DFT results

SiHN(CH3)2* dissociation into N(CH3)2* + SiH* on the silicon-terminated (210) surface of TiSi (b < c < a setting)
functional: harmonic transition-state theory on r²SCAN+rVV10//rev-vdW-DF2
remark: the same calculation in rev-vdW-DF2 missed its lab check on barriers
log10 of the forward rate constant in s⁻¹ at 200 °C: 2.9
log10 of the forward rate constant in s⁻¹ at 300 °C: 4.8
log10 of the forward rate constant in s⁻¹ at 400 °C: 6.2
log10(k_rev/s⁻¹) at 300 °C, per site at unit coverages: 10.0

conversion of adsorbed NH3 and adsorbed oxygen into adsorbed NH2 and adsorbed OH on Co(0001)
functional: harmonic transition-state theory on rev-vdW-DF2
remark: this method missed its lab check on barriers; a lower minimum lies just before the saddle
200 °C forward rate constant per site at unit coverages, log10(k/s⁻¹): 4.0
300 °C forward rate constant per site at unit coverages, log10(k/s⁻¹): 5.5
400 °C forward rate constant per site at unit coverages, log10(k/s⁻¹): 6.6

*Al(CH3)ClF → *AlClF + *CH3 on the Al-terminated (110) facet of Al3Ti
functional: harmonic transition-state theory on rev-vdW-DF2
remark: this method missed its lab check on barriers
log10 of the forward rate constant in s⁻¹ at 200 °C: 8.1
log10 of the forward rate constant in s⁻¹ at 300 °C: 8.8
log10 of the forward rate constant in s⁻¹ at 400 °C: 9.3
log10(k_rev/s⁻¹) at 300 °C, per site at unit coverages: 12.0
log10 of the reactive sticking probability at 300 °C: 0.0

dissociation of adsorbed CH3I into adsorbed CH3 and I on Mo(110)
functional: harmonic transition-state theory on optB88-vdW//rev-vdW-DF2
remark: the same calculation in rev-vdW-DF2 missed its lab check on barriers
log10 of the forward rate constant in s⁻¹ at 200 °C: 10.6
log10 of the forward rate constant in s⁻¹ at 300 °C: 11.0
log10 of the forward rate constant in s⁻¹ at 400 °C: 11.3
log10(k_rev/s⁻¹) at 300 °C, per site at unit coverages: -7.3
log10 of the reactive sticking probability at 300 °C: 0.0

dissociation of adsorbed BF2 into adsorbed BF and F on W(110)
functional: harmonic transition-state theory on r²SCAN+rVV10//rev-vdW-DF2
remark: the same calculation in rev-vdW-DF2 missed its lab check on barriers
log10 of the forward rate constant in s⁻¹ at 200 °C: 9.9
log10 of the forward rate constant in s⁻¹ at 300 °C: 10.4
log10 of the forward rate constant in s⁻¹ at 400 °C: 10.7
log10(k_rev/s⁻¹) at 300 °C, per site at unit coverages: 4.6

surface reaction CHC_ads → CH_ads + C_ads at the Al/Sc-terminated (111) surface of Al3Sc
functional: harmonic transition-state theory on r²SCAN+rVV10//rev-vdW-DF2
remark: the same calculation in rev-vdW-DF2 missed its lab check on barriers
log10 of the forward rate constant in s⁻¹ at 200 °C: -0.1
log10 of the forward rate constant in s⁻¹ at 300 °C: 2.2
log10 of the forward rate constant in s⁻¹ at 400 °C: 3.9

dissociation of adsorbed RuHF4 into adsorbed RuF4 and H on Ru(0001)
functional: harmonic transition-state theory on rev-vdW-DF2
remark: this method missed its lab check on barriers; further bonds break past the saddle
log10 of the forward rate constant in s⁻¹ at 200 °C: 12.2
log10 of the forward rate constant in s⁻¹ at 300 °C: 12.4
log10 of the forward rate constant in s⁻¹ at 400 °C: 12.6
log10(k_rev/s⁻¹) at 300 °C, per site at unit coverages: 8.9

Ti(CH3)Cl2* → TiCl2* + CH3* step on the Al-terminated (110) facet of γ-TiAl
functional: harmonic transition-state theory on rev-vdW-DF2
remark: this method missed its lab check on barriers; the saddle has no imaginary mode on a rigid slab; the saddle is mainly another motion than the bond's breaking
log10 of the forward rate constant in s⁻¹ at 200 °C: 6.0
log10 of the forward rate constant in s⁻¹ at 300 °C: 7.2
log10 of the forward rate constant in s⁻¹ at 400 °C: 8.1
log10(k_rev/s⁻¹) at 300 °C, per site at unit coverages: 8.3

the reaction C2H2* → CHC* + H* on Ni(111)
functional: harmonic transition-state theory on optB88-vdW//rev-vdW-DF2
remark: the same calculation in rev-vdW-DF2 missed its lab check on barriers
log10 of the forward rate constant in s⁻¹ at 200 °C: 2.4
log10 of the forward rate constant in s⁻¹ at 300 °C: 4.4
log10 of the forward rate constant in s⁻¹ at 400 °C: 5.8
log10(k_rev/s⁻¹) at 300 °C, per site at unit coverages: 6.5
log10 of the reactive sticking probability at 300 °C: 0.0

dissociation of adsorbed CH3CH2OH into adsorbed CH3CH2O and H on Rh(111)
functional: harmonic transition-state theory on rev-vdW-DF2
remark: this method missed its lab check on barriers
log10 of the forward rate constant in s⁻¹ at 200 °C: 6.5
log10 of the forward rate constant in s⁻¹ at 300 °C: 7.6
log10 of the forward rate constant in s⁻¹ at 400 °C: 8.4
log10(k_rev/s⁻¹) at 300 °C, per site at unit coverages: 5.1
log10 of the reactive sticking probability at 300 °C: -2.5

reaction Ni(Cp)* → Ni* + (Cp)* on Ni-terminated δ-Ni2Si(100) (axes b < a < c)
functional: harmonic transition-state theory on optB88-vdW//rev-vdW-DF2
remark: the same calculation in rev-vdW-DF2 missed its lab check on barriers; the saddle has no imaginary mode on a rigid slab
log10 of the forward rate constant in s⁻¹ at 200 °C: 6.8
log10 of the forward rate constant in s⁻¹ at 300 °C: 7.9
log10 of the forward rate constant in s⁻¹ at 400 °C: 8.7
log10(k_rev/s⁻¹) at 300 °C, per site at unit coverages: 10.1

splitting of SiH3CH3* into CH3* and SiH3* on the silicon-terminated (021) face of ZrSi2 (c the shortest axis, b the longest)
functional: harmonic transition-state theory on RPBE//rev-vdW-DF2
remark: the reactant is unbound in this method, so this means little
log10 of the forward rate constant in s⁻¹ at 200 °C: 0.1
log10 of the forward rate constant in s⁻¹ at 300 °C: 2.1
log10 of the forward rate constant in s⁻¹ at 400 °C: 3.5

Al(N(CH3)2)2Cl → Al(N(CH3)2)Cl + N(CH3)2 (all species adsorbed, RuAl(100), Al termination)
functional: harmonic transition-state theory on r²SCAN+rVV10//rev-vdW-DF2
remark: the same calculation in rev-vdW-DF2 missed its lab check on barriers
log10 of the forward rate constant in s⁻¹ at 200 °C: 1.7
log10 of the forward rate constant in s⁻¹ at 300 °C: 3.8
log10 of the forward rate constant in s⁻¹ at 400 °C: 5.3
log10(k_rev/s⁻¹) at 300 °C, per site at unit coverages: 11.8
log10 of the reactive sticking probability at 300 °C: 0.0

splitting of surface-bound NH2 into adsorbed NH and one hydrogen adatom on the silicon-terminated (112) face of tetragonal MoSi2 precovered with 9.7 nitrogen atoms per square nanometer, 1.24 nm² cell
functional: harmonic transition-state theory on rev-vdW-DF2
remark: this method missed its lab check on clean surfaces' barriers; the surface itself rearranges; the layer has a lower arrangement that the search missed; the barrier may be too high, as the path starts above the reactants' lowest state; may include a further rebuilding of the surface; the barrier may be too low, as DFT didn't follow the whole path
log10 of the forward rate constant in s⁻¹ at 200 °C: -7.2
log10 of the forward rate constant in s⁻¹ at 300 °C: -3.8
log10 of the forward rate constant in s⁻¹ at 400 °C: -1.5

reaction Al(CH3CH(CH2)CH3)I2* → AlI2* + CH3CH(CH2)CH3* on Al-terminated θ-CuAl2(001)
functional: harmonic transition-state theory on rev-vdW-DF2
remark: this method missed its lab check on barriers
log10 of the forward rate constant in s⁻¹ at 200 °C: 3.8
log10 of the forward rate constant in s⁻¹ at 300 °C: 5.3
log10 of the forward rate constant in s⁻¹ at 400 °C: 6.4
log10(k_rev/s⁻¹) at 300 °C, per site at unit coverages: 6.5
log10 of the reactive sticking probability at 300 °C: 0.0

SiCl loss from the ring (cyclo[CH(SiCl)CHCHCHCH]* → (Cp)* + SiCl*) on the Si-terminated (011) face of PtSi with axes b < a < c
functional: harmonic transition-state theory on r²SCAN+rVV10//rev-vdW-DF2
remark: the same calculation in rev-vdW-DF2 missed its lab check on barriers
log10 of the forward rate constant in s⁻¹ at 200 °C: 4.7
log10 of the forward rate constant in s⁻¹ at 300 °C: 6.4
log10 of the forward rate constant in s⁻¹ at 400 °C: 7.5
log10(k_rev/s⁻¹) at 300 °C, per site at unit coverages: 9.3

SiH3SiH2* → SiH3* + SiH2* on Co/Si-terminated CoSi(100)
functional: harmonic transition-state theory on optB88-vdW//rev-vdW-DF2
remark: the same calculation in rev-vdW-DF2 missed its lab check on barriers; the saddle has no imaginary mode on a rigid slab
log10 of the forward rate constant in s⁻¹ at 200 °C: 9.0
log10 of the forward rate constant in s⁻¹ at 300 °C: 9.6
log10 of the forward rate constant in s⁻¹ at 400 °C: 10.1
log10(k_rev/s⁻¹) at 300 °C, per site at unit coverages: 12.6

F atom transfer from adsorbed SiHF2 to the Si-terminated Mo3Si(110) surface, leaving SiHF*
functional: harmonic transition-state theory on r²SCAN+rVV10//rev-vdW-DF2
remark: the same calculation in rev-vdW-DF2 missed its lab check on barriers
log10 of the forward rate constant in s⁻¹ at 200 °C: 7.6
log10 of the forward rate constant in s⁻¹ at 300 °C: 8.4
log10 of the forward rate constant in s⁻¹ at 400 °C: 9.1
log10(k_rev/s⁻¹) at 300 °C, per site at unit coverages: 10.4

reaction Ta((CH3)3CN)* → TaN* + CH3C(CH3)CH3* on N-terminated ε-TaN(10-11)
functional: harmonic transition-state theory on optB88-vdW//rev-vdW-DF2
remark: the same calculation in rev-vdW-DF2 missed its lab check on barriers; a lower path, on which other bonds change too, may exist; the barrier may be too low, as DFT didn't follow the whole path
log10 of the forward rate constant in s⁻¹ at 200 °C: 0.0
log10 of the forward rate constant in s⁻¹ at 300 °C: 2.3
log10 of the forward rate constant in s⁻¹ at 400 °C: 4.0
log10(k_rev/s⁻¹) at 300 °C, per site at unit coverages: -4.7

CH3NCH2* → CH2NCH2* + H* on the Mo/N-terminated β-Mo2N(001) surface
functional: harmonic transition-state theory on r²SCAN+rVV10//rev-vdW-DF2
remark: the same calculation in rev-vdW-DF2 missed its lab check on barriers
log10 of the forward rate constant in s⁻¹ at 200 °C: 7.0
log10 of the forward rate constant in s⁻¹ at 300 °C: 7.9
log10 of the forward rate constant in s⁻¹ at 400 °C: 8.7
log10 of the reactive sticking probability at 300 °C: 0.0

Br atom transfer from adsorbed SiBr3N(CH3)2 to the Si-terminated NbSi2(10-12) surface, leaving SiBr2N(CH3)2*
functional: harmonic transition-state theory on optB88-vdW//rev-vdW-DF2
remark: the same calculation in rev-vdW-DF2 missed its lab check on barriers
log10 of the forward rate constant in s⁻¹ at 200 °C: 8.5
log10 of the forward rate constant in s⁻¹ at 300 °C: 9.3
log10 of the forward rate constant in s⁻¹ at 400 °C: 9.9
log10(k_rev/s⁻¹) at 300 °C, per site at unit coverages: -4.0
log10 of the reactive sticking probability at 300 °C: -1.9

the reaction cyclo[C(CH2CH3)(SiCl)CHCHCHCH]* → (EtCp)* + SiCl* on Si-terminated IrSi(011) (axes b < a < c)
functional: harmonic transition-state theory on r²SCAN+rVV10//rev-vdW-DF2
remark: the same calculation in rev-vdW-DF2 missed its lab check on barriers
log10 of the forward rate constant in s⁻¹ at 200 °C: 7.6
log10 of the forward rate constant in s⁻¹ at 300 °C: 8.6
log10 of the forward rate constant in s⁻¹ at 400 °C: 9.2
log10(k_rev/s⁻¹) at 300 °C, per site at unit coverages: 8.7

the reaction TiCl4* → TiCl3* + Cl* on Si/Ti-terminated C54-TiSi2(131) (axes a < b < c)
functional: harmonic transition-state theory on r²SCAN+rVV10//rev-vdW-DF2
remark: the same calculation in rev-vdW-DF2 missed its lab check on barriers; the saddle has no imaginary mode on a rigid slab; it probably has a faster way to split
log10 of the forward rate constant in s⁻¹ at 200 °C: 10.7
log10 of the forward rate constant in s⁻¹ at 300 °C: 11.1
log10 of the forward rate constant in s⁻¹ at 400 °C: 11.3
log10(k_rev/s⁻¹) at 300 °C, per site at unit coverages: 0.9
log10 of the reactive sticking probability at 300 °C: 0.0

surface reaction CH3CH(CH3)OH_ads → CH3C(CH3)OH_ads + H_ads on Ir(111) with 11.6 × 10¹⁴ cm⁻² of preadsorbed F, 1.03 nm² cell
functional: harmonic transition-state theory on optB88-vdW//rev-vdW-DF2
remark: the same calculation in rev-vdW-DF2 missed its lab check on clean surfaces' barriers; the barrier may be too low, as DFT didn't follow the whole path; may be too fast, as any rise to the separated fragments isn't counted
log10 of the forward rate constant in s⁻¹ at 200 °C: 8.0
log10 of the forward rate constant in s⁻¹ at 300 °C: 8.9
log10 of the forward rate constant in s⁻¹ at 400 °C: 9.5

AlCl2I* dissociation to AlClI* + Cl* on the IrAl(110) surface exposing both Al and Ir
functional: harmonic transition-state theory on RPBE//rev-vdW-DF2
remark: the saddle has no imaginary mode on a rigid slab; the saddle is mainly another motion than the bond's breaking
log10 of the forward rate constant in s⁻¹ at 200 °C: 7.3
log10 of the forward rate constant in s⁻¹ at 300 °C: 8.2
log10 of the forward rate constant in s⁻¹ at 400 °C: 8.8
log10(k_rev/s⁻¹) at 300 °C, per site at unit coverages: 10.8
log10 of the reactive sticking probability at 300 °C: 0.0

the reaction CH2OH* → HCHO* + H* on Al/Co-terminated CoAl(110)
functional: harmonic transition-state theory on RPBE//rev-vdW-DF2
log10 of the forward rate constant in s⁻¹ at 200 °C: 7.7
log10 of the forward rate constant in s⁻¹ at 300 °C: 8.7
log10 of the forward rate constant in s⁻¹ at 400 °C: 9.4
log10(k_rev/s⁻¹) at 300 °C, per site at unit coverages: 0.6

the reaction Al(C2H5)2F* → Al(C2H5)2* + F* on Al/Ni-terminated NiAl(110)
functional: harmonic transition-state theory on RPBE//rev-vdW-DF2
log10 of the forward rate constant in s⁻¹ at 200 °C: 8.5
log10 of the forward rate constant in s⁻¹ at 300 °C: 9.4
log10 of the forward rate constant in s⁻¹ at 400 °C: 9.9
log10(k_rev/s⁻¹) at 300 °C, per site at unit coverages: 12.0
log10 of the reactive sticking probability at 300 °C: -5.4

elementary step Ti(NH)I* + H* → Ti(NH)* + HI* on N/Ti-terminated TiN(100)
functional: harmonic transition-state theory on RPBE//rev-vdW-DF2
remark: no saddle, and the path may rise further
200 °C forward rate constant per site at unit coverages, log10(k/s⁻¹): -13.3
300 °C forward rate constant per site at unit coverages, log10(k/s⁻¹): -8.4
400 °C forward rate constant per site at unit coverages, log10(k/s⁻¹): -5.2
log10(k_rev/s⁻¹) at 300 °C, per site at unit coverages: 13.1

reaction NiCp(NO)* + H* → Ni(NO)* + CpH* on Ni/Si-terminated NiSi(111)
functional: harmonic transition-state theory on rev-vdW-DF2
remark: this method missed its lab check on barriers; the path may rise further; a lower path, on which other bonds change too, may exist; only an estimate, as no saddle converged; further bonds break past the saddle
200 °C forward rate constant per site at unit coverages, log10(k/s⁻¹): -4.9
300 °C forward rate constant per site at unit coverages, log10(k/s⁻¹): -1.7
400 °C forward rate constant per site at unit coverages, log10(k/s⁻¹): 0.6
log10(k_rev/s⁻¹) at 300 °C, per site at unit coverages: -2.0

dissociation of adsorbed Ni(CO) into adsorbed Ni and adsorbed CO on the Si-terminated NiSi2(111) surface
functional: harmonic transition-state theory on r²SCAN+rVV10//rev-vdW-DF2
remark: the same calculation in rev-vdW-DF2 missed its lab check on barriers; no saddle was found on the path
log10 of the forward rate constant in s⁻¹ at 200 °C: -2.6
log10 of the forward rate constant in s⁻¹ at 300 °C: 0.3
log10 of the forward rate constant in s⁻¹ at 400 °C: 2.3
log10(k_rev/s⁻¹) at 300 °C, per site at unit coverages: 11.9

dissociation of adsorbed SiCl3OH into SiCl2OH* and Cl* on Si-terminated t-WSi2(112) (tetragonal)
functional: harmonic transition-state theory on r²SCAN+rVV10//rev-vdW-DF2
remark: the same calculation in rev-vdW-DF2 missed its lab check on barriers
log10 of the forward rate constant in s⁻¹ at 200 °C: 4.1
log10 of the forward rate constant in s⁻¹ at 300 °C: 5.5
log10 of the forward rate constant in s⁻¹ at 400 °C: 6.4
log10(k_rev/s⁻¹) at 300 °C, per site at unit coverages: -6.6
log10 of the reactive sticking probability at 300 °C: -6.6